DFT results

SiH2I2* → SiHI2* + H* on Si-terminated PtSi(011) (b < a < c) with 17.7 Pt nm⁻² preadsorbed, 1.58 nm² surface supercell by harmonic transition-state theory on rev-vdW-DF2 (remark: this method missed its lab check on clean surfaces' barriers; a pose with a barely broken bond is lower; an adsorbed state may be short-lived; the saddle is mainly another motion than the bond's breaking) => log₁₀(k_−1/s⁻¹), reverse step, per site with θ = 1 for each reacting adsorbate, T = 300 °C 2.3
reaction HCOOH* → HCO* + OH* on Ir(111) precovered with 1.9 hfac per nm², 1.61 nm² cell, hfac: hexafluoroacetylacetonate by harmonic transition-state theory on optB88-vdW//rev-vdW-DF2 (remark: the same calculation in rev-vdW-DF2 missed its lab check on clean surfaces' barriers; the layer rearranges into a higher form than its reference, and a lower one may exist) => log₁₀(k_−1/s⁻¹), reverse step, per site with θ = 1 for each reacting adsorbate, T = 300 °C 9.3